Q: What does DFT (PBEsol) give for Ti2TaWN4 (P3m1) (-3% biaxial strain in the (0001) plane)?
A: The ε_zz (z normal to the (0001) plane) is 1.112 %.

Q: What does PBE+D3(BJ) give for SnSSe (P3m1, no. 156) (-1.6% biaxial strain parallel to (0001))?
A: The ε_zz (z normal to the (0001) plane) is 1.266 %.

Q: What does DFT (PBE) give for Mg2Ag3In3 (P-6m2) (+2.4% biaxial strain in the (0001) plane)?
A: The ε_zz (z normal to the (0001) plane) is -2.016 %.

Task: estimate the DFT-LDA result for PtAuNi2Si2 (P3m1) (-0.5% biaxial strain in the (0001) plane).
Answer: ε_zz (z normal to the (0001) plane) 0.752 %